Computed values

Within SevenNet-0 (machine-learned potential), a N atom occupying an O lattice site in Hf3O in P6322, hexagonal (1 in 6) is found to have a ΔE_sub of 1.31 eV. Within DFT-LDA, an As atom occupying a N lattice site (site 1 of 3) in Ba5CrN5 in C2/m, monoclinic (1 in 20) (remark: doubtful: it includes the strain energy of another functional's geometry) is found to have a ΔE_sub of 0.43 eV. Neutral C at an interstitial site in BaCo2B2 in I4/mmm, tetragonal (25-atom cell, from the pure elements) was studied in PET-OMat-S (machine-learned potential), where its defect formation energy equals 0.93 eV. a distorted perovskite calcium hafnium sulfide(100) slab (7.0 Å film) was studied in DFT (r2SCAN), where its surface energy γ equals 0.70 J m⁻². An Ag atom occupying a Pd lattice site (site 2 of 3) in Ba2Pd4As3Bi in C222, orthorhombic (1 in 12) was studied in DFT (r2SCAN), where its lattice parameter a equals 6.524 Å, its b lattice parameter equals 6.525 Å, its length of lattice vector c equals 10.60 Å, its avg. dopant–NN distance (4 neighbors) equals 2.729 Å and its relative change in mean atomic volume equals 0.872 %. Within DFT (PBEsol), the (110) surface of CaPb in P4/mmm (12.6 Å film) is found to have a vacuum work function of 3.27 eV. Within DFT (r2SCAN), the (100) surface of Ag8Ge in I4/mmm (4.3 Å film) is found to have a vacuum work function of 4.07 eV. A Mg atom occupying an Ag lattice site in Au5Ag in Cmmm, orthorhombic (1 in 6) was studied in DFT (r2SCAN) (remark: doubtful), where its ΔE_sub equals -1.38 eV. Within DFT (PBEsol), the (100) surface of CeZn2Al2 in I4/mmm (4.2 Å film) is found to have a vacuum work function of 4.06 eV. Ca2Ni4InSi3 in P-4m2 was studied in HSEsol, where its N(E) within ~0.4 eV of E_F equals 0.424 states/eV per atom. Within hybrid DFT (HSE06), a Cd5ZnO6(010) slab in C2/m, monoclinic (14.7 Å film) is found to have a CBM depth below vacuum of 4.53 eV. a Cd3HgS2Te2(11-20) slab in P3m1, trigonal (8.7 Å film) was studied in hybrid DFT (HSE06), where its ionization energy equals 5.90 eV. Within hybrid DFT (HSE06), Tl2InN3O6 in C2, monoclinic is found to have an electron effective mass of 1.06 m₀. Within HSEsol, MgSn2HgTe4 in P2/m, monoclinic is found to have a N(E) within ~0.4 eV of E_F of 0.236 states/eV per atom. Hf2ZrIrN in Cmcm was studied in DFT (r2SCAN), where its N(E) within ~0.2 eV of E_F equals 0.432 states/eV per atom. A 2D form of magnesium telluride in R-3m, rhombohedral (1 layer) was studied in PET-MAD-S 1.6+D3(BJ) (machine-learned potential), where its formation energy per atom equals -0.93 eV atom⁻¹. Within vdW-DF3-opt1, GeScBiTe4 in I-4m2 (remark: doubtful: the cell and its end members may not have kept one structure) is found to have a formation energy referenced to the I-4m2 phases of GeSc2Te4 and GeBi2Te4 of 25.72 meV per atom. Within BEEF-vdW, Cu6SnO8 in Fm-3m, cubic is found to have a N(E) within ~0.4 eV of E_F of 0.442 states/eV per atom. The (100) surface of RhAsP in P21 (16.2 Å film) was studied in DFT (r2SCAN), where its surface energy γ equals 1.12 J m⁻². Within DFT (PBEsol), Mo substituting for Cr in SrMnCr2O8 in P-3 (1 in 6) (remark: not the ground state) is found to have a net μ_spin per cell of 15 μB and a maximum site-projected spin moment of 3.777 μB. The (101) surface of Ag2Cu3 in P4/mmm (8.3 Å film) was studied in MACE-MPA-0 (machine-learned potential), where its surface energy γ equals 1.12 J m⁻². A La atom occupying a Sc lattice site in Sc3O in R-3c, rhombohedral (1 in 24) was studied in r²SCAN+D3(BJ)+SOC, where its ΔE_sub equals 0.83 eV. Within DFT (PBEsol), the (100) surface of ZnIn2SnSb4 in I-42m (12.8 Å film) is found to have a calculated bandgap of 0.42 eV. Within DFT (r2SCAN), a neutral In vacancy (site 4 of 4) in In4GaAl3N8 in Pm (32-atom cell) is found to have a mean radial displacement of the defect's first coordination shell (positive outward) of 0.066 Å and a maximum atomic displacement in the host lattice of 0.180 Å.